DFT results

Q: What does r2SCAN+rVV10 give for tetragonal MnBiCa2Se4 (space group P4/mmm, No. 123)?
A: The calculated band gap is 0.00 eV.

Task: estimate the DD-r2SCANH with spin-orbit coupling result for Cs4BaSr3As4O12 (space group P1).
Answer: calculated band gap 6.26 eV